First-principles data

[r2SCAN+rVV10] melt-quenched amorphous Sn₀.₇₂W₀.₁₈Si₀.₁O₂.₁₈ (remark: a learned potential made the glass): density = 6.050 g/cm³, E = 91.1 GPa, avg. CN of cations = 5.48, avg. bond length = 1.994 Å, energy of formation ΔE_f = -1.92 eV/atom
[DFT-r2SCAN] melt-quenched amorphous Sn₀.₅₇Ga₀.₃₃Zn₀.₁O₁.₇₃₅ (remark: a learned potential made the glass): ε_s = 14.0
[DFT-r2SCAN] amorphous Co68B26Ta6 (remark: a learned potential made the glass): density = 9.169 g/cm³, average CN = 12.1, avg. bond length = 2.404 Å, energy of formation ΔE_f = -0.0419 eV/atom
[r2SCAN with HSE06's shift] amorphous Hf78Ba22 oxide (remark: a learned potential made the glass): calculated Tauc optical gap = 5.56 eV, refractive index at a wavelength of 633 nm = 1.998
[r2SCAN+rVV10] amorphous Si67Al33 oxynitride with 39% N (remark: a learned potential made the glass): density = 2.864 g/cm³, E = 160 GPa, avg. CN of cations = 4.11, avg. bond length = 1.737 Å, energy of formation ΔE_f = -2.22 eV/atom
[r2SCAN+rVV10] melt-quenched amorphous H₀.₄₈C₀.₃₆Si₀.₁₆ (mass density 1.594 g cm⁻³) (remark: a learned potential made the glass): E = 53.5 GPa, avg. bond length = 1.830 Å, energy of formation ΔE_f = -0.0262 eV/atom, P = -0.26 GPa
[r2SCAN with HSE06's shift] melt-quenched amorphous Sb₁₃Si₂₁Te₆₆ (remark: a learned potential made the glass; this method failed a lab check: Tauc gap, between like materials): calculated Tauc optical gap = 0.998 eV
[DFT-r2SCAN] melt-quenched amorphous Hf₀.₃₄Zr₀.₃₃Y₀.₂₂Ti₀.₁₁O₁.₈₉ (remark: a learned potential made the glass): ε_s = 21.1
[DFT-r2SCAN] a-B₂₀Co₁₀Fe₅₇W₁₃ (remark: a learned potential made the glass): density = 9.594 g/cm³, average CN = 12.2, avg. bond length = 2.508 Å, energy of formation ΔE_f = 0.0919 eV/atom
[r2SCAN+rVV10] amorphous Ga43Sn26In25W6 oxide (remark: a learned potential made the glass): density = 6.174 g/cm³, E = 110 GPa, avg. CN of cations = 5.25, avg. bond length = 2.011 Å, energy of formation ΔE_f = -1.90 eV/atom
[r2SCAN with HSE06's shift] melt-quenched amorphous Ge₁₄S₃₁Sb₁₉Te₃₆ (remark: a learned potential made the glass): refractive index at a wavelength of 1550 nm = 3.315
[DFT-r2SCAN] melt-quenched amorphous ZrOxNy (N/(N+O) = 0.49) (remark: a learned potential made the glass): ε_s = 28.2
[DFT-r2SCAN] amorphous Hf48Ba40Ti12 oxide (remark: a learned potential made the glass): ε_s = 15.7
[r2SCAN with HSE06's shift] melt-quenched amorphous Si₀.₅₁Ca₀.₄₉O₁.₅₁ (remark: a learned potential made the glass): calculated Tauc optical gap = 6.29 eV, refractive index at a wavelength of 633 nm = 1.644
[r2SCAN with HSE06's shift] amorphous Ge22In16Te62 (remark: a learned potential made the glass): refractive index at a wavelength of 1550 nm = 4.201
[r2SCAN with HSE06's shift] melt-quenched amorphous Zr₀.₆₃Hf₀.₂₅Lu₀.₁₂OxNy (N/(N+O) = 0.5) (remark: a learned potential made the glass): calculated Tauc optical gap = 3.07 eV, refractive index at a wavelength of 633 nm = 2.558
[DFT-r2SCAN] melt-quenched amorphous Si₀.₅B₀.₃₉Mg₀.₁₁O₁.₆₉₅ (remark: a learned potential made the glass): ε_s = 4.06
[DFT-r2SCAN] a-Co₄₆Fe₃₇Y₁₇ (remark: a learned potential made the glass): density = 7.170 g/cm³, average CN = 12.3, avg. bond length = 2.722 Å, energy of formation ΔE_f = 0.0327 eV/atom
[r2SCAN with HSE06's shift] amorphous Sn56Hf23Al21 oxide (remark: a learned potential made the glass): refractive index at a wavelength of 633 nm = 1.993
[r2SCAN with HSE06's shift] amorphous Hf58Y28Zr14 oxide (remark: a learned potential made the glass): calculated Tauc optical gap = 5.43 eV, refractive index at a wavelength of 633 nm = 2.065
[DFT-r2SCAN] melt-quenched amorphous Si₀.₆₁La₀.₃₉OxNy (N/(N+O) = 0.2) (remark: a learned potential made the glass): ε_s = 13.9
[DFT-r2SCAN] melt-quenched amorphous Se₅₆Si₄₄ (remark: a learned potential made the glass): ε_s = 6.97
[DFT-r2SCAN] melt-quenched amorphous Sn₀.₄₂In₀.₃₉Mg₀.₁₉O₁.₆₁₅ (remark: a learned potential made the glass): ε_s = 14.0
[DFT-r2SCAN] a-B₂₄Fe₅₆Ta₂₀ (remark: a learned potential made the glass): density = 10.17 g/cm³, average CN = 12.0, avg. bond length = 2.531 Å, energy of formation ΔE_f = -0.0294 eV/atom
[DFT-r2SCAN] melt-quenched amorphous Ga₀.₄₁Sn₀.₃₄Zn₀.₂₅O₁.₅₄₅ (remark: a learned potential made the glass): ε_s = 12.7
[r2SCAN+rVV10] amorphous As42Ge18Te40 (remark: a learned potential made the glass): density = 5.163 g/cm³, E = 23.8 GPa, average CN = 2.80, avg. bond length = 2.580 Å, energy of formation ΔE_f = 0.0829 eV/atom
[r2SCAN+rVV10] amorphous Al54Mg23Si23 oxide (remark: a learned potential made the glass): density = 2.900 g/cm³, E = 119 GPa, avg. CN of cations = 4.44, avg. bond length = 1.823 Å, energy of formation ΔE_f = -3.10 eV/atom
[r2SCAN+rVV10] melt-quenched amorphous Ti₀.₆Al₀.₄O₁.₈ (remark: a learned potential made the glass): density = 3.629 g/cm³, E = 132 GPa, avg. CN of cations = 5.23, avg. bond length = 1.892 Å, energy of formation ΔE_f = -3.26 eV/atom
[r2SCAN+rVV10] melt-quenched amorphous Zn₀.₄₈In₀.₄Ga₀.₁₂O₁.₂₆ (remark: a learned potential made the glass): density = 6.150 g/cm³, E = 102 GPa, avg. CN of cations = 4.76, avg. bond length = 2.055 Å, energy of formation ΔE_f = -1.70 eV/atom
[DFT-r2SCAN] amorphous Ti48Ta39Nb13 oxide (remark: a learned potential made the glass): ε_s = 24.0
[r2SCAN+rVV10] amorphous Ta80Hf13Si7 oxide (remark: a learned potential made the glass): density = 7.430 g/cm³, E = 90.4 GPa, avg. CN of cations = 5.61, avg. bond length = 1.958 Å, energy of formation ΔE_f = -3.09 eV/atom
[r2SCAN+rVV10] melt-quenched amorphous Zr₀.₃₉Hf₀.₂₇Si₀.₁₈Sr₀.₁₆OxNy (N/(N+O) = 0.32) (remark: a learned potential made the glass): density = 5.979 g/cm³, E = 117 GPa, avg. CN of cations = 5.72, avg. bond length = 2.171 Å, energy of formation ΔE_f = -2.84 eV/atom